With r2SCAN+rVV10, we obtain for As replacing Te (As$_{Te}$) (site 1 of 6) in trigonal TiMo$_{3}$S$_{2}$Te$_{6}$ (P3m1) (1-in-24 replacement) a N(E) within ~0.4 eV of E$_{F}$ of 0.264 states/eV per atom.
With HSE06, we obtain for SnSi7 (P21/m) a N(E) within ~0.4 eV of E$_{F}$ of 0.096 states/eV per atom.
With r2SCAN+rVV10, we obtain for L12 CrNi$_{3}$ a N(E) within ~0.4 eV of E$_{F}$ of 1.170 states/eV per atom, a spin polarization ratio near the Fermi energy of 65.74 % and a maximum atom-resolved spin moment of 2.786 μB.
With rev-vdW-DF2, we obtain for the neutral W vacancy (V$_{W}$) in hexagonal TaWS$_{4}$ (P$\bar{6}$m2) (24-atom supercell) a N(E) within ~0.4 eV of E$_{F}$ of 0.647 states/eV per atom.
With PBEsol, we obtain for Ga replacing Sn (Ga$_{Sn}$) (next to 1 Ge and 3 Sn) in monoclinic Sn$_{5}$Ge$_{2}$Si$_{5}$ (Pm) (1-in-10 replacement) a N(E) within ~0.4 eV of E$_{F}$ of 0.135 states/eV per atom.
Calculations on a neutral B vacancy in CaCo3B2 (P6/mmm) (36-atom cell) with HISS yield a N(E) within ~0.4 eV of E$_{F}$ of 0.230 states/eV per atom.
Calculations on cubic TiNi$_{7}$ (Fm$\bar{3}$m) with r²SCAN yield a N(E) within ~0.4 eV of E$_{F}$ of 0.951 states/eV per atom, a spin polarization ratio near the Fermi energy of -64.29 % and a maximum atom-resolved spin moment of 0.975 μB.
With PBEsol, we obtain for a neutral La vacancy in BaMg3La2 (P4/mmm) (24-atom cell) a N(E) within ~0.4 eV of E$_{F}$ of 1.078 states/eV per atom.
Calculations on the neutral N vacancy (V$_{N}$) in cubic Ba$_{3}$SnN (Pm$\bar{3}$m) (40-atom supercell) with HSE06 (remark: doubtful) yield a N(E) within ~0.4 eV of E$_{F}$ of 0.845 states/eV per atom.
With HSE06, we obtain for the neutral Si vacancy (V$_{Si}$) (4-fold site) in tetragonal La$_{2}$Ni$_{4}$GeSi$_{3}$ (P$\bar{4}$m2) (30-atom supercell) a N(E) within ~0.4 eV of E$_{F}$ of 0.496 states/eV per atom.
With N12, we obtain for Ba3Nb2S7 (I4/mmm) a N(E) within ~0.4 eV of E$_{F}$ of 0.269 states/eV per atom.
With PBEsol, we obtain for cubic TiIrAl$_{3}$ (Pm$\bar{3}$m) a N(E) within ~0.4 eV of E$_{F}$ of 0.859 states/eV per atom, a spin polarization ratio near the Fermi energy of 16.75 % and a maximum atom-resolved spin moment of 0.292 μB.
Calculations on Co substituting for Pt (10-fold site) in Pt8Al21 (I41/a) (1 in 16) with r2SCAN-L yield a N(E) within ~0.4 eV of E$_{F}$ of 0.215 states/eV per atom.
Calculations on a neutral Ge vacancy (next to 5 Ge, 4 Hf and 1 Ta) in Hf2TaGe6 (C222) (36-atom cell) with PBEsol yield a N(E) within ~0.4 eV of E$_{F}$ of 0.383 states/eV per atom.
With r²SCAN, we obtain for a neutral Co vacancy (14-fold site) in Ti4Co3Pd (R-3m) (32-atom cell) (remark: doubtful) a N(E) within ~0.4 eV of E$_{F}$ of 0.823 states/eV per atom, a spin polarization ratio near the Fermi energy of 19.64 %, a total spin moment m$_{s}$ of the cell of 9.21 μB and a maximum atom-resolved spin moment of 1.532 μB.
With HSE06, we obtain for La replacing Sr (La$_{Sr}$) in cubic SrYIr$_{4}$ (F$\bar{4}$3m) (1-in-4 replacement) a N(E) within ~0.4 eV of E$_{F}$ of 0.562 states/eV per atom.
Calculations on monoclinic TiMoSi$_{4}$ (C2/m) with rev-vdW-DF2 yield a N(E) within ~0.4 eV of E$_{F}$ of 0.464 states/eV per atom.
With r²SCAN, we obtain for tetragonal Ca$_{2}$Cu$_{2}$CoO$_{2}$S$_{2}$ (I4/mmm) a N(E) within ~0.4 eV of E$_{F}$ of 0.228 states/eV per atom and a spin polarization ratio near the Fermi energy of -59.78 %.
Calculations on the neutral O interstitial (O$_{i}$) in orthorhombic NbRhP (Pnma) (24-atom supercell) with optPBE-vdW yield a N(E) within ~0.4 eV of E$_{F}$ of 0.557 states/eV per atom.
Calculations on Al replacing Cu (Al$_{Cu}$) in monoclinic Li$_{2}$CuRhO$_{4}$ (P2/m) (1-in-4 replacement) with r²SCAN yield a N(E) within ~0.4 eV of E$_{F}$ of 0.288 states/eV per atom, a spin polarization ratio near the Fermi energy of -31.22 %, a total spin moment m$_{s}$ of the cell of 3.748 μB and a maximum atom-resolved spin moment of 0.629 μB.
Calculations on the neutral Au vacancy (V$_{Au}$) (site 1 of 3) in tetragonal Mg$_{4}$Au$_{5}$Al (P4/mmm) (40-atom supercell) with BEEF-vdW (remark: doubtful) yield a N(E) within ~0.4 eV of E$_{F}$ of 0.263 states/eV per atom.
Calculations on AgCu (R-3m) with vdW-DF-cx yield a N(E) within ~0.4 eV of E$_{F}$ of 0.283 states/eV per atom.
With r²SCAN, we obtain for monoclinic RePtFe$_{2}$ (C2/m) (remark: not the ground state; doubtful) a N(E) within ~0.4 eV of E$_{F}$ of 0.890 states/eV per atom, a spin polarization ratio near the Fermi energy of -11.50 % and a maximum atom-resolved spin moment of 2.192 μB.
Calculations on a neutral Hf antisite on the Zr site (Hf$_{Zr}$) in tetragonal HfZrIr$_{4}$Zn$_{2}$ (P4/mmm) (32-atom supercell) with HSE03 (remark: doubtful) yield a N(E) within ~0.4 eV of E$_{F}$ of 0.102 states/eV per atom.